Cs2NaYBr6 in P2_1/c was studied in r2SCAN+rVV10, where its E_f equals -2.11 eV/atom.

Cs3PO3F2 in Fmm2 was studied in r2SCAN meta-GGA, where its E_f equals -2.66 eV/atom.

PdPt3Si4 in Pm was studied in r2SCAN meta-GGA, where its E_f equals -0.65 eV/atom.

SiPN3 in Cc was studied in r2SCAN meta-GGA, where its E_f equals -0.81 eV/atom.

NaCd2Zn2P3 in R-3m was studied in r2SCAN meta-GGA, where its E_f equals -0.34 eV/atom.

La6Bi5Te in C2/m was studied in r2SCAN+rVV10, where its E_f equals -1.42 eV/atom.

Within r2SCAN meta-GGA, Ba3Y2O6 in Pbam is found to have an E_f of -3.19 eV/atom.

TmInSnBr6 in P312 was studied in r2SCAN+rVV10, where its E_f equals -1.35 eV/atom.

Within r2SCAN+U+rVV10, KCo2CrCl8 in R-3 is found to have an E_f of -1.31 eV/atom.

Within r2SCAN meta-GGA, Sr2MgAg3 in Cm is found to have an E_f of -0.23 eV/atom.

YRh2Bi in P4/mmm was studied in r2SCAN meta-GGA, where its E_f equals -0.55 eV/atom.

Sr5LaIn6 in Cmmm was studied in r2SCAN meta-GGA, where its E_f equals -0.55 eV/atom.